Computed values

A Hg-for-Si substitution in zinc blende Si0.5Ge0.5 (an ordered alloy, charge 0, spin 1, about C3v symmetry, nucleus: Hg with 4 Ge at 2.49 to 2.59 Å, part of the defect, 2.59 Å from the atom with the most spin) was studied in PBEsol on HSE06 geometries (remark: the ground state is unsure), where its spin density integrated over the atom's Voronoi cell equals 0.172 electrons.
Ta on Si's site in 4H-SiC [P63mc] (4H polytype, charge 0, spin 1/2, on the quasi-cubic site of Si, about C1 symmetry, nucleus: Si with 4 C at 1.87 to 1.90 Å, 3.21 Å from the atom with the most spin) was studied in HSE (remark: not fully relaxed), where its spin density integrated over the atom's Voronoi cell equals 0.024 electrons, its spin-up minus spin-down s occupation in the atom's PAW sphere equals 0.007 electrons, its net p-electron spin within the atom's projector augmented-wave sphere equals 0.007 electrons and its d contribution to the site's PAW-sphere spin magnetisation equals 0.002 electrons.